First-principles data

Within r²SCAN+rVV10 on rescaled PBEsol geometries, the surface step with line direction [-111] on the (211) plane of W (space group No. 229) (obtained from the unreconstructed stepped (312) surface with single-layer steps and 6.7 Å terraces) (remark: such dipoles came out smaller than the few measured ones) is found to have a step dipole moment per repeat unit (positive when it reduces the work function) of -0.045 D.

The close-packed A-type step (square microfacet) on the Ti-terminated (111) surface of TiN (space group No. 225) (unreconstructed single-layer step, vicinal (335) surface, terrace width 9.5 Å, most stable edge termination in PBEsol at mid-range chemical potentials, lowest-coordinated atom 3-fold N, excess of 1.3 N atoms per period relative to bulk plus terraces) was studied in LDA on rescaled PBEsol geometries (remark: such dipoles came out smaller than the few measured ones), where its step dipole moment per repeat unit (positive when it reduces the work function) equals 0.278 D.

Within r²SCAN+rVV10 on rescaled PBEsol geometries, the {100}-microfaceted close-packed step (A step) on the (111) surface of Co (space group No. 225) (obtained from the unreconstructed stepped (335) surface with single-layer steps and 7.8 Å terraces) (remark: such dipoles came out smaller than the few measured ones) is found to have a step dipole moment per repeat unit (positive when it reduces the work function) of 0.211 D.